Simulation summary

crystal; space group; case; theory; result
TiRuNiAl; P4mm; (110) surface, 4.3 Å film; DFT (PBE); "mean nearest-neighbour distance 2.466 angstrom; height difference between the highest and lowest nuclei in the film 2.399 angstrom; smallest interatomic separation 2.459 angstrom"
HfWCGe; R3m, #160; B_C defect, 1-in-7 replacement; DFT (r2SCAN); "unit cell dimension a 3.267 angstrom; c-axis lattice parameter 19.04 angstrom; ⟨dNN⟩ (dopant site, 6-fold coordination) 2.234 angstrom; lattice volume change on a per-atom basis 0.504 %"